DFT results

GaSb containing 10^18.5 Zn atoms/cm³, grown at 520 °C and anion richness 0.5 (0 = anion-poor, 1 = anion-rich) by our DFT code (r2SCAN) (remark: in holes, at the solubility limit) => log10 of the doping limit in cm⁻³ 20.61
SnS containing 10^18.68 Na atoms/cm³, grown at 340 °C and anion richness 1 (0 = anion-poor, 1 = anion-rich) by our DFT code (r2SCAN) (remark: in holes, at the solubility limit) => log10 of the doping limit in cm⁻³ 20.19
ZnTe, doped with 10^16.3 cm⁻³ Li and 10^20.7 cm⁻³ S, grown at 770 °C with anion share 1 by VASP (PBEsol) (remark: in holes, at the solubility limit) => log10 of the doping limit in cm⁻³ 20.22
germanium (dopant: gallium, concentration: 10^20.4 atoms/cm³, growth temperature: 650 °C) by our DFT code (r2SCAN) (remark: in holes, at the solubility limit) => log10 of the doping limit in cm⁻³ 20.78
Be/Te co-doped GaAs (Be: 10^20.3 cm⁻³, Te: 10^18.2 cm⁻³, growth temperature: 900 °C, anion share: 0.77) by VASP (PBEsol) (remark: in holes, at the solubility limit) => log10 of the doping limit in cm⁻³ 20.84
WS2 containing 10^20.3 Nb atoms/cm³, grown at 1100 °C and anion richness 0.76 (0 = anion-poor, 1 = anion-rich) by our DFT code (r2SCAN) (remark: in holes, at the solubility limit) => log10 of the doping limit in cm⁻³ 20.84